DFT results

[ωB97X-D3(BJ)] the reactant complex of the gas-phase ligand exchange NiCl2 + Zn(C2H5)2 → Ni(C2H5)Cl + Zn(C2H5)Cl, triplet: zinc–chlorine distance for the bond that the reaction forms = 2.41 angstrom, Zn–Cl Mayer BO (bond made in the reaction) = 0.45